Calculated properties

compound  symmetry  system  measured  method  theoretical electronic band gap [eV]
Br₆K₂ScTl  Fm3̄m, #225  at 2 GPa  -  HSE06  3.42
Co₃GePtSi₃  Pm, #6  -  -  PBE  0.00
Cd₃S₄Se₂Zn₃  P3m1, #156  -  -  HSE06@PBE  1.52
Ge₃N₈Zr₃  R3, #146  -  -  PBEsol  2.19
wurtzite AlP  P63mc  +1% uniaxial strain along [1-100]  unstrained AlP (zinc blende, F-43m): band gap 2.43 eV (298 K)  PBE+D4  1.87
Al₅GaTi₆  C2/m, #12  -  -  PBE  0.00
AlGa₂InO₆  R3, #146  under biaxial strain of -0.75% in the (0001) plane  -  HSE06@PBE  4.09
InAu7O4  C2/m  -  -  LDA  0.28
GaLiSSe  -  2D slab, constrained to the InGaSSe lattice  -  HSE06  0.90
AsBrCd₂  P6̄m2, #187  -  -  PBE  0.00
Ge₂HfSi₂Ta  C2, #5  -  -  vdW-DF-cx  0.00
BrClHf₂N₂  -  2D slab  -  LDA  2.08
Pb₂S₂SnTe  Imm2, #44  -  -  LAK  0.42
zinc-blende Si₀.₅Ge₀.₅  -  -  Si0.5Ge0.5 (alloy, amorphous): optical gap 1.43 eV (film, hydrogenated a-Si,Ge:H, about 50 at.% Ge, magnetron sputtered, Tauc plot)  LAK  1.18
BiLi₂NbO₆  Amm2, #38  under uniaxial strain of -1.5% in the [010] direction  -  PBE  0.29
ClGaHgS₂  P2/m, #10  constrained to the CdGaS₂Cl lattice  -  optB88-vdW  0.26